With ωB97X-D3(BJ), we obtain for gaseous SiCl(NH2)2⁺ (singlet, cation of: diamidochlorosilicon) a Si-Cl distance of 1.959 Å, a Si-N distance (center to ligand) of 1.639 Å, a Cl-Si-N angle of 119 degrees and a N-Si-N angle of 122 degrees.